Computed values

At the r²SCAN + transition-state theory with r²SCAN vibrations level, the nickel adatom on a (010)-oriented, Ni/Si-terminated surface of MnP-structure NiSi (non-reconstructed surface) (remark: this method missed its lab check on pure metals' adatoms; its lowest form is Si vacancy plus Si on Ni's site plus 2 × Ni adatom; this ideal face wouldn't be stable in equilibrium) shows a log10 of the defect diffusion coefficient in cm²/s at 300 °C perpendicular to [100] of -13.4.
According to scalar-relativistic r²SCAN, the H + Ca system (two neutral atoms in free space) (for the lowest state found, signed by the polarity of the calcium end) has a μ at 0.25 Å separation of 0.48 D, a μ at 0.3 Å separation of 0.27 D, a μ at 0.35 Å separation of 0.21 D, a μ at 0.4 Å separation of 0.28 D, a μ at 0.45 Å separation of 0.44 D and a μ at 0.5 Å separation of 0.66 D.
At the ωB97M-V//ωB97X-D3(BJ) level, the gas-phase dissociative ionization e⁻ + HiPr-amd → (CH3)2CHNC(CH3)NH⁺ (rearranged) + iPr + 2 e⁻ (parent molecule: N,N'-diisopropylacetamidine) shows a thermochemical threshold at 0 K of 9.02 eV.
At the rev-vdW-DF2//r²SCAN+rVV10 level, the reaction Si2H6(g) + H* → SiH3* + SiH4(g) (exchange with a surface group; the molecule's Si atom gives one of its own H atoms to the leaving group, and takes the surface's) at a surface Si atom on Si(001)-(2×1)-H surface, one P atom located just below the surface reaction site (2.36 nm² surface cell) (remark: not checked against measurements) shows an E_ads before reaction (negative = bound) of -0.34 eV, an energy change on going from the separated reactants to the separated products of -0.31 eV, a reaction energy to the adsorbed product state, referenced to the separated reactants, before desorption of -0.47 eV and an energy required to desorb the gaseous product of 0.16 eV.
At the r²SCAN-D4/SMD//B3LYP-D4 level, the reaction HCl + SiF(OSiH3)3 → SiFCl(OSiH3)2 + SiH3(OH) in aqueous solution (non-ionized species at 1 mol·L⁻¹ in pure water, solvent not modeled explicitly) (remark: checked against only a few measurements) shows a Gibbs free energy of reaction at 25 °C of 21.6 kJ/mol.
According to r2SCAN, HfO2 (P21/c, no. 14) (baddeleyite phase, a < b < c, β = 100°, uniaxial compression along [010], all other stress components relaxed) (remark: past the first instability in r2SCAN) has a minimum phonon frequency over q-points commensurate with a small supercell at a compressive strain of 10% (excluding acoustic modes at Γ, imaginary given as negative) of 2.38 THz.
At the CCSD(T)//ωB97X-D3(BJ) level, the gas-phase ion-pair formation e⁻ + BiO → Bi⁺ + O⁻ + e⁻ (remark: not checked against measurements; an atom's spin-orbit lowering may be too small) shows a thermochemical threshold at 0 K of 9.53 eV.
According to rev-vdW-DF2, CH adlayer on the Al/Sc-terminated Al3Sc(111) surface (surface cell area 1.16 nm²) (remark: the surface itself rearranges; lies above a mixture of thinner and denser layers in rev-vdW-DF2) has a WF at 6.9 per nm² of 3.38 eV.
At the r2SCAN level, a vacancy of In next to interstitial H in InGaZnO4 (P2/m) (with its cations ordered, in its lowest form at each charge) (remark: not checked against measurements) shows a minimum principal component of the elastic dipole tensor, charge state -2, Fermi level at the valence band maximum (positive for expansion) of -4.2 eV, an intermediate principal value of the elastic dipole tensor (positive = expansive) for charge state -2, Fermi level at the VBM of -0.1 eV and a maximum principal elastic dipole, charge -2, EF − E_VBM = 0 (positive for expansion) of 1.3 eV.
According to r2SCAN, Sb-doped ZnO (P63mc, 6.25% of Zn sites substituted, 2.6×10²¹ cm⁻³) (periodic array of neutral dopants, at the undoped r2SCAN lattice, site symmetry 1, no spin-orbit coupling) (remark: not checked against measurements; another form is close in energy, and other methods may prefer it) has an unfolded spectral weight at the Fermi level of 67 %, a projection of the band onto Sb atoms at the Fermi surface of 11 % and a fraction of the band on the replaced host atom prior to doping, at the Fermi surface of 2.6 %.
According to ωB97M-V//ωB97X-D3(BJ), the gas-phase dissociation AlCl2(hfac) → AlCl(hfac) + Cl (hfac: hexafluoroacetylacetonato) (remark: not checked against measurements) has a BDE at 0 K of 4.51 eV.
At the LAK on r²SCAN geometries level, N-doped Si (Fd-3m, 3.12 at.% substitutional N, 1.5×10²¹ cm⁻³) (non-SOC calculation, ordered array of charge-neutral dopants, undoped r2SCAN cell parameters, dopant point group 3m) (remark: not checked against measurements; another form is close in energy, and other methods may prefer it) shows a ΔE_VBM (doped minus undoped, host cores aligned) of -0.043 eV, an unfolded spectral weight of the valence band maximum of 81 %, a N share of the VB edge of 3.3 %, a valence band edge spin splitting (minority minus majority) of -0.030 eV, an energy shift of the bottom of the conduction band on doping, with the cores of the host atoms lined up of -0.013 eV and a Bloch character retained by the conduction band edge of 56 %.
At the RPBE level, a single Ru adatom on Mo(110) with Ga in a quarter of its top layer (remark: not checked against measurements; the added element's arrangement is assumed) shows a lowest-barrier direction's hop activation energy of 0.939 eV and an exchange-mechanism migration barrier of the adatom at the surface of 0.850 eV.
At the HSE06 level, a molecule of H2 occupying an interstice in an amorphous oxide of Ga and Zn in the atomic ratio 5:1 (void-adjacent site average, EF = E_CBM, vs. H2(g)) (remark: a learned potential made the glass; not checked against measurements) shows a formation energy of molecular H2 (q = 0) of 0.29 eV.
According to r²SCAN-D4//ωB97X-D3(BJ), dissociative electron attachment to gas-phase SiHFCl yielding F⁻ and SiHCl (remark: not checked against measurements) has a thermochemical threshold at 0 K of 2.11 eV.
At the transition-state theory on r²SCAN+rVV10 level, (1-ethyl-1,4-cyclohexadiene)(ethylbenzene)ruthenium adsorbed on a full inhibitor layer of trimethoxy(propyl)silane (bound by Si(nPr)(OMe)3 → SiC6H15O3* + ½ H2; 1.9 per nm²), less one molecule per cell, on bare Ru(0001) (1.57 nm² cell, gas at 10 Pa) (remark: not checked against measurements; with estimated vibrations) shows a log10 of the fractional coverage of physisorbed or chemisorbed intact molecules in equilibrium with the gas at 250 °C, not counting reactions of 0.0.